crystal & symmetry & system & theory & remark & result \\
\hline
Ca2SnPBr3 & P4/mmm & +1.5% strain along [100], no Poisson relaxation & DFT (r2SCAN) & - & mean distance to the nearest neighbour 2.939 Å; shortest distance from Br to its first shell of neighbours 2.934 Å; longest distance from Br to its first shell of neighbours 3.015 Å \\
MnFePtNi5 & P4/mmm & -1.5% biaxial (100) strain at constant perpendicular cell length & DFT-PBEsol & - & mean distance to the nearest neighbour 2.470 Å; shortest distance from Ni to its first shell of neighbours 2.451 Å; longest distance from Ni to its first shell of neighbours 2.548 Å \\
RbLaRu2O6 & P4/mmm & cell parameters taken from KLaRu2O6 & DFT-PBE & - & mean distance to the nearest neighbour 2.116 Å; mean distance from the Rb site to its 12 nearest neighbours 2.911 Å \\
InGaS2 & - & two-dimensional crystal, cell parameters taken from InGaSe2 & DFT-PBE & - & mean distance to the nearest neighbour 2.452 Å; height between the outermost atoms 4.819 Å; mean distance from the S site to its 3 nearest neighbours 2.507 Å \\
SnGeO4 & Pmn2_1 & +4.5% strain along [100], no Poisson relaxation & DFT-PBEsol & - & mean distance to the nearest neighbour 1.960 Å; shortest distance from Ge to its first shell of neighbours 1.877 Å; longest distance from Ge to its first shell of neighbours 2.026 Å \\
TaMoO4 & - & sheet, +1.5% biaxial strain in its plane & DFT-PBEsol & - & mean distance to the nearest neighbour 2.054 Å; height between the outermost atoms 2.362 Å; shortest distance from O to its first shell of neighbours 2.052 Å; longest distance from O to its first shell of neighbours 2.076 Å \\
boron nitride (BN) & P-6m2 & +3% biaxial (0001) strain at constant perpendicular cell length & rev-vdW-DF2 & - & mean distance to the nearest neighbour 1.493 Å; shortest distance from B to its first shell of neighbours 1.493 Å; longest distance from B to its first shell of neighbours 1.493 Å \\
CuNi2AuSn2 & P-3m1 & on the lattice of CuPd2AuSn2 & DFT-PBE & - & mean distance to the nearest neighbour 2.739 Å; mean distance from the Ni site to its 11 nearest neighbours 2.907 Å \\
Zr2VWSe8 & - & sheet, +1.2% biaxial strain in its plane & DFT-PBEsol & not the ground state & mean distance to the nearest neighbour 2.560 Å; height between the outermost atoms 3.285 Å; shortest distance from V to its first shell of neighbours 2.532 Å; longest distance from V to its first shell of neighbours 2.535 Å \\
ThTiB4 & Cmmm & cell parameters taken from ThVB4 & DFT (r2SCAN) & - & mean distance to the nearest neighbour 2.045 Å; mean distance from the Ti site to its 11 nearest neighbours 2.407 Å \\
ScInO3 & R3c & cell parameters taken from InGaO3 & DFT-PBEsol & - & mean distance to the nearest neighbour 2.008 Å; mean distance from the Sc site to its 6 nearest neighbours 2.058 Å \\
orthorhombic lanthanum scandium oxide & Pnma & +2.4% biaxial (001) strain at constant perpendicular cell length & DFT-PBE & - & mean distance to the nearest neighbour 2.198 Å; shortest distance from La to its first shell of neighbours 2.408 Å; longest distance from La to its first shell of neighbours 2.989 Å \\